According to TASK, orthorhombic BaPdS2 (Cmcm, no. 63) ((001) plane strained biaxially by -3%, remaining dimensions unchanged) has an average electron effective mass of 0.64 m₀. At the r2SCAN level, rhombohedral Pb7SSe4Te2 (R-3m, no. 166) (+1.6% strain along the [11-20] axis, no transverse cell relaxation) (remark: doubtful) shows an average electron effective mass of 0.16 m₀. At the PBEsol level, BeMgO2 (I-42d) shows an average electron effective mass of 0.40 m₀. According to HSE06, RuAgF6 (R-3) (+1.2% uniaxial strain along [0001]) (remark: doubtful) has an average electron effective mass of 4.20 m₀. According to PBEsol, RbHg2InTe4 (I222) has an average electron effective mass of 0.23 m₀. At the rVV10 level, monoclinic C2H5F6N2Bi (P21/c, no. 14) (in the C2H5F6N2Sb lattice) shows an average electron effective mass of 1.97 m₀. According to rev-vdW-DF2, triclinic HfPtSe4 (P1, no. 1) has an average electron effective mass of 0.67 m₀. At the MVS level, RbAu2PSe4 (I222) (+1.5% biaxial strain in the (001) plane) shows an average electron effective mass of 0.87 m₀. According to mBJ, Sr2CoNbO6 (Fm-3m) (remark: doubtful) has an average electron effective mass of 0.59 m₀. At the r2SCAN level, rhombohedral YGaN2 (R-3m, no. 166) shows an average electron effective mass of 0.43 m₀. According to r2SCAN+D3(BJ), K2O (R-3m) has an average electron effective mass of 0.44 m₀. At the revTPSS level, monoclinic IrPTe (P21/c, no. 14) shows an average electron effective mass of 0.80 m₀. At the mBEEF level, orthorhombic Fr3NaBrCl3 (Amm2, no. 38) shows an average electron effective mass of 0.42 m₀. At the HISS level, Zn3GeS4 (Pmm2) shows an average electron effective mass of 0.52 m₀. According to PBEsol, rhombohedral GeSn3S7Se (R3m, no. 160) (in the HfSn3S7Se lattice) has an average electron effective mass of 0.43 m₀. At the r2SCAN+D3(BJ) level, C2HCl5 (Pnma) (at 1.5 GPa) shows an average electron effective mass of 2.04 m₀. At the SOGGA level, tetragonal FrMnSb (P4/nmm, no. 129) (remark: doubtful) shows an average electron effective mass of 1.05 m₀. According to TASK, Ba2CaSe3 (P-3m1) has an average electron effective mass of 0.42 m₀. According to optB88-vdW, Ag2MgSiO4 (I-4) (at 6 GPa) has an average electron effective mass of 0.39 m₀. According to GAM, monoclinic LaMoN3 (P21/m, no. 11) (+1% isotropic strain within the (001) plane) has an average electron effective mass of 1.46 m₀. According to PBEsol, rhombohedral Pb3HgSnS5 (R3m, no. 160) (remark: doubtful: the gap is so narrow that the bands may be inverted) has an average electron effective mass of 0.15 m₀. According to WC, V4Co5Sb5 (I-4) (+1% biaxial strain in the (100) plane) (remark: doubtful) has an average electron effective mass of 1.07 m₀. At the r2SCAN+rVV10 level, monoclinic C6Cl4O2 (P21/c, no. 14) (remark: doubtful) shows an average electron effective mass of 3.57 m₀. According to PBEsol, CdZnSe2 (Pmc21) has an average electron effective mass of 0.07 m₀.